Cr2MoO6 in P42/mnm
functional: HSE06, on the structure from r2SCAN+U, of the electrons alone, at long wavelengths
refractive index: 2.550
birefringence: 0.156

LiFe2GaRh2O8 in P43212, tetragonal, (101)-oriented surface
functional: r2SCAN+U
surface energy: 1.63 J/m2

PbTiO3 (lead titanate) in P4122, tetragonal, (100)-oriented surface
functional: DFT (r2SCAN)
surface energy: 0.85 J/m2

PbSnS2 (lead tin sulfide) in P21/c, monoclinic, temperature: 300
functional: derived from AMSET without the carriers' screening of phonons (r2SCAN's bands fitted to HSE06's, with spin-orbit coupling), and from the phonons' Boltzmann equation (r2SCAN+rVV10)
peak figure of merit with electrons at 600 K for the lattice scaled from 300 K: 0.7

Cu2CdTiS4 in P-42m, temperature: 300
functional: Boltzmann equation in PET-MAD, on a structure that the potential relaxed and DFT didn't
share of the lattice thermal conductivity that is tunnelling between modes at 300 K by the Boltzmann equation in a learned potential: 5.76 %
share of the heat-carrying phonons' scattering that is by four-phonon collisions at 300 K by the Boltzmann equation in a learned potential: 13.5 %
free path beyond which half of the heat is carried at 300 K by the Boltzmann equation in a learned potential: 49.3 nm
lattice thermal conductivity along a at 300 K by the Boltzmann equation in a learned potential: 2.44 W/(m K)
lattice thermal conductivity along b at 300 K by the Boltzmann equation in a learned potential: 2.44 W/(m K)
lattice thermal conductivity along c at 300 K by the Boltzmann equation in a learned potential: 1.11 W/(m K)

Sr2Te5Cl2 in P21/c
functional: rev-vdW-DF2
density: 5.28 g/cm³
energy above competing phases: 121 meV/atom
states at Fermi level: 0.30 per eV per atom

TiVON in P4/mmm, tetragonal
functional: DFT (r2SCAN)
energy of formation: -2.02 eV/atom

NiPtS2 (nickel platinum sulfide) in Pmmm, orthorhombic
functional: DFT (r2SCAN)
bulk modulus: 131 GPa